Computed values

We ran rev-vdW-DF2 on the band of the C-C stretch of CH bonded to two C and Hf (the higher in wavenumber of 2 such; 4 modes per cell) at the reacting site after the step O-H* + HfCp2Me2 → O-Hf(C5H5)2Me* + CH4 on α-cristobalite SiO2(101) with 4.9 single silanols per nm² (1.6 nm² cell) (remark: such values missed their lab check in r2SCAN+rVV10; the product may have lower forms) and found that its intensity-weighted mean harmonic frequency is 1365 1/cm.

We ran rev-vdW-DF2 on the band of the bend of NH bonded to two Hf and Mo (the higher in wavenumber of 2 such; one mode per cell) at the reacting site after the step N-H* + MoO2Cl2 → N-MoO2Cl* + HCl on aminated monoclinic HfO2(001), with 3.8 bridging NH2 and 3.8 bridging OH per nm² (1.1 nm² cell) (remark: such values missed their lab check in r2SCAN+rVV10; the product may have lower forms) and found that its harmonic vibrational wavenumber ν̃ is 852 1/cm.

We ran r2SCAN+rVV10 on the band of the Si-H stretch of SiH bonded to three Si (one mode per cell) at the reacting site after the step O-H* + O-HfCl3* → (O)2HfCl2* + HCl (earlier: HfCl4 binds at O-H and loses Cl as HCl) on Si(100)-(2×1), with one OH and one H on each dimer, and every OH on the same side of the row (1.2 nm² cell) (remark: the product may have lower forms) and found that its harmonic vibrational wavenumber ν̃ is 2154 1/cm, its anharmonic wavenumber ν̃_anh (Morse approximation) is 2075 1/cm and its harmonic wavenumber with deuterium substituted for hydrogen is 1549 1/cm.

We ran PBEsol on the band of the umbrella of CH3 bonded to Pt (the higher in wavenumber of 2 such; one mode per cell) at the reacting site after the step Pt(MeCp)Me3 → C9H15Pt* + H* (Pt(MeCp)Me3 dissociates at a C-H bond of the ring's methyl) on clean Ir(111) surface (A_cell = 1.0 nm²) (remark: such values missed their lab check in r2SCAN+rVV10; the product may have lower forms) and found that its harmonic vibrational wavenumber ν̃ is 1221 1/cm.

When the band of the Zn-C stretch of CH2 bonded to C and Zn (one mode per cell) at the reacting site before the step ZnEt* → Zn* + Et* (earlier: ZnEt2 dissociates at its bond to Et) on clean Ru(0001) surface (A_cell = 1.0 nm²) is calculated with PBEsol (remark: such values missed their lab check in r2SCAN+rVV10), the harmonic vibrational wavenumber ν̃ is 503 1/cm.